Ba2SnZr3O9 [P4/mmm, no. 123] by MACE-MPA-0 (machine-learned potential) -> lowest optical phonon at the zone centre (negative if imaginary) -147.2 cm⁻¹
CaRhPdGe2 [I-4m2, no. 119] by HSE06 hybrid DFT -> lowest optical phonon at the zone centre (negative if imaginary) 126.2 cm⁻¹
TiCo2PtSi4 [Pm, no. 6] by SevenNet-0 (machine-learned potential) -> lowest optical phonon at the zone centre (negative if imaginary) 90.35 cm⁻¹
EuCu2Ga2 [P4/nmm, no. 129] by r2SCAN meta-GGA -> lowest optical phonon at the zone centre (negative if imaginary) 42.60 cm⁻¹
In6N3P2As [Pmm2, no. 25] by MACE-MPA-0 (machine-learned potential) -> lowest optical phonon at the zone centre (negative if imaginary) -214.5 cm⁻¹
Hf2TiRuO8 [C2/m, no. 12] by PET-OMat-S (machine-learned potential) -> lowest optical phonon at the zone centre (negative if imaginary) -49.30 cm⁻¹
Sc5PdIn4 [P4/mmm, no. 123] by PET-OMAD-S (machine-learned potential) -> lowest optical phonon at the zone centre (negative if imaginary) 46.92 cm⁻¹
ordered CdSn0.5Si0.5As2 [I-42m, no. 121] by PET-MAD-S 1.6 (machine-learned potential) -> lowest optical phonon at the zone centre (negative if imaginary) 56.69 cm⁻¹
Ti3Te2Se [R32] by DFT (PBEsol) -> lowest optical phonon at the zone centre (negative if imaginary) 126.6 cm⁻¹
Zr2CuAs2 [P63/mmc, no. 194] by PET-OMat-S (machine-learned potential) -> lowest optical phonon at the zone centre (negative if imaginary) 74.40 cm⁻¹
Sr2RuSe4 [I4/mmm, no. 139] by MACE-MPA-0 (machine-learned potential) -> lowest optical phonon at the zone centre (negative if imaginary) -89.86 cm⁻¹
Sc4ZrCd5 [P4/mmm] by DFT (PBEsol) -> lowest optical phonon at the zone centre (negative if imaginary) 56.28 cm⁻¹
ZrTaNi2Ge4 [P4mm] by SevenNet-l3i5 (machine-learned potential) -> lowest optical phonon at the zone centre (negative if imaginary) 93.92 cm⁻¹
CBr3F [Pnma, no. 62], at p = 3 GPa by rVV10 -> lowest optical phonon at the zone centre (negative if imaginary) 30.35 cm⁻¹
VRu4Ge3 [I4/mmm] by PET-OMat-S (machine-learned potential) -> lowest optical phonon at the zone centre (negative if imaginary) 105.8 cm⁻¹
WPd7 [I4/mmm, no. 139] by PET-MAD-S 1.6 (machine-learned potential) -> lowest optical phonon at the zone centre (negative if imaginary) 95.34 cm⁻¹